rhombohedral TlCO3 (R-3)
functional: DFT-r2SCAN
energy above hull: 0.0 meV/atom
cohesive energy: 4.86 eV/atom
density: 5.99 g/cm³
formation energy with spin-orbit coupling: -1.185 eV/atom

Ti2Rh5Pt (Pbam)
functional: DFT-r2SCAN
field gradient Vzz (Ti): 0.08 ×10²¹ V/m²
field gradient's asymmetry (Ti): 0.66
quadrupole coupling size (Ti): 0.451 MHz
highest NQR line (Ti): 0.092 MHz

tetragonal Zn3ZrSc2 (P4/mmm)
functional: DFT-r2SCAN
shear modulus: 50.0 GPa
Young's modulus: 127 GPa
Poisson ratio: 0.27
density: 5.67 g/cm³
hydrostatic bulk modulus: 91.5 GPa
universal anisotropy index: 1.5

triclinic Pu2HgF7 (P-1)
functional: r2SCAN+U
states at the Fermi level per eV per atom of its element (Hg 5d): 0.001
states at the Fermi level per eV per atom of its element (Pu 6d): 0.014
states at the Fermi level per eV per atom of its element (Pu 5f): 3.51
states at the Fermi level per eV per atom of its element (F 2p): 0.039